First-principles data

[PBE] AuAg [P-6m2], neutral Au interstitial, 36-atom cell: largest displacement of a host atom = 0.939 angstrom
[PBE] Cs3Y3N2 [P-62m], neutral cesium vacancy (V_Cs), 24-atom cell: largest displacement of a host atom = 0.528 angstrom
[PBEsol] hcp Ag [P6_3/mmc], neutral hydrogen interstitial (H_i), 36-atom cell: largest displacement of a host atom = 0.036 angstrom
[PBEsol] TiSiC2 [R3m], neutral copper interstitial (Cu_i), under -1% of biaxial strain in the (0001) plane (on the ordered crystal's own axes), 64-atom cell: largest displacement of a host atom = 0.148 angstrom
[PBE] RhCoAl2 [P4/mmm], neutral rhodium vacancy (V_Rh), 32-atom cell: largest displacement of a host atom = 0.078 angstrom
[r²SCAN] GeC [Imm2], neutral hydrogen interstitial (H_i), 30-atom cell: largest displacement of a host atom = 0.192 angstrom
[r²SCAN] NaCl-type RbH, neutral copper interstitial (Cu_i), 32-atom cell: largest displacement of a host atom = 0.898 angstrom
[PBE] ordered Mg0.5Zn0.5O [R-3m], neutral lithium interstitial (Li_i), under -1.6% of biaxial strain in the (0001) plane ({111} on the underlying cubic axes), 28-atom cell: largest displacement of a host atom = 0.340 angstrom
[PBEsol] hcp Os, neutral nitrogen interstitial (N_i), under +1.5% of biaxial strain in the (0001) plane, 36-atom cell: largest displacement of a host atom = 0.127 angstrom
[PBE] ordered Si0.5Ge2.5N4 [Pm], neutral oxygen interstitial (O_i), 28-atom cell: largest displacement of a host atom = 0.460 angstrom
[PBE] Ge3N4 [I-43d], neutral fluorine interstitial (F_i), 28-atom cell: largest displacement of a host atom = 0.241 angstrom
[PBE] ordered ZrGe0.5Si0.5O4 [I-4], neutral oxygen vacancy (V_O) (next to 1 Ge), 24-atom cell: largest displacement of a host atom = 0.343 angstrom
[r²SCAN] Na14Mn2O9 [P-3], neutral sodium vacancy (V_Na) (site 3 of 3), 25-atom cell: largest displacement of a host atom = 0.479 angstrom
[PBE+D3(BJ)] CuSe [P4/nmm], neutral selenium self-interstitial (Se_i), 32-atom cell: largest displacement of a host atom = 2.178 angstrom
[r2SCAN+D3(BJ)] Sb6Se2Te7 [C2/m], neutral antimony self-interstitial (Sb_i), 30-atom cell: largest displacement of a host atom = 1.085 angstrom
[r²SCAN] chalcopyrite BeSiN2, neutral nitrogen self-interstitial (N_i), 32-atom cell: largest displacement of a host atom = 0.832 angstrom
[PBEsol] HfTiN2 [P-6m2], neutral H interstitial, 36-atom cell: largest displacement of a host atom = 0.052 angstrom
[PBEsol] TiPN3 [Amm2], neutral Li interstitial, 30-atom cell: largest displacement of a host atom = 0.176 angstrom
[PBEsol] In2PAs [R3m], neutral In interstitial, 32-atom cell: largest displacement of a host atom = 0.309 angstrom
[PBE] face-centered cubic Au, neutral nitrogen interstitial (N_i), 27-atom cell: largest displacement of a host atom = 0.243 angstrom
[PBEsol] α-Pt2Si, neutral platinum self-interstitial (Pt_i), 24-atom cell: largest displacement of a host atom = 0.237 angstrom
[PBE] ordered Hf0.25Zr0.75O2 [Pmm2], neutral oxygen vacancy (V_O) (site 6 of 6), 24-atom cell: largest displacement of a host atom = 0.097 angstrom
[PBEsol] HfSiO4 [Cmmm], neutral O interstitial, 24-atom cell: largest displacement of a host atom = 0.264 angstrom
[PBEsol] ordered Ga0.5Al0.5P [P-4m2], neutral hydrogen interstitial (H_i), 32-atom cell: largest displacement of a host atom = 0.874 angstrom